DFT results

AgHg3Cl8 in P-1 was studied in r²SCAN+rVV10, where its main component Vzz of the EFG tensor at Ag equals -6.29 ×10²¹ V/m² and its η of the EFG at Ag equals 0.21.

Within r²SCAN + spin-orbit coupling, CrTiS3 in R-3 is found to have a μ_orb of Cr (spins ∥ c) of -0.016 μ_B and an orbital moment of Cr for a-axis magnetisation of -0.015 μ_B.